First-principles data

ZrO2 in P42/nmc | LAK (remark: doubtful) | harmonic average of the effective mass of holes over crystal directions: 1.504 m_0